We ran DFT-r2SCAN on a Cu interstitial defect in MgZn7Se8 (F-43m) (alloy with ordered site occupancies) and found that its Bader charge of the Cu atom (defect charge +1) is 0.41 e.